Simulation summary

Crystal  Symmetry  System  Method  Calculated band gap [eV]
LuMoO4  P2/c  NSP calculation  r²SCAN+rVV10  0.00